Calculated properties

We ran strained cells' stresses (r2SCAN+rVV10) on RuTeSe (space group P213) (temperature: 300, carriers: electrons, doping: 19) and found that its longitudinal modulus, as AMSET was given it is 260 GPa.